Simulation summary

crystal & space group & case & functional & BE relative to the VBM [eV] \\
\hline
monoclinic C$_{9}$H$_{15}$GdO$_{12}$ & Cc, no. 9 & O 1s core electrons & HSE & 529.15 \\